formula; space group; method; nearest neighbours (La–S) [Å]; nearest neighbours (In–In) [Å]
In2La4S; C2/m, monoclinic; r2SCAN; 2.91; 2.97